Formula; Space group; Case; Functional; Remark; Work function Φ [eV]; measured
elemental ruthenium; P6_3/mmc, No. 194; (11-28) face, unreconstructed, vicinal to (0001); RPBE on rescaled PBEsol geometries; not checked against measurements; 4.30; Ru (hexagonal close packed, P63/mmc): work function = 4.71 eV
copper; Fm-3m, No. 225; (223) face, unreconstructed, vicinal to (111); LDA on rescaled PBEsol geometries; not checked against measurements; 5.00; Cu (Fm-3m): work function = 4.65 eV (clean metal electrode)